Calculated properties

With r²SCAN+rVV10, we obtain for the band of the antisymmetric C-H stretch of CH2 bonded to C and Zn (mixed with the antisymmetric C-H stretch of CH3 bonded to C; one mode per cell) at the reacting site after the step Hf-O-H* + ZnEt2 → Hf-O-ZnEt* + C2H6 (earlier: HfCl4 binds at O-H and loses Cl as HCl, then H2O replaces the grafted group's Cl with OH, releasing HCl (three times)) on α-cristobalite SiO2(101) surface with 4.9 single silanol groups per nm² (simulation cell of 1.6 nm²) (remark: not checked against measurements; the product may have lower forms) an IR band intensity per simulation cell (electric field along the surface normal) of 7.2 km/mol.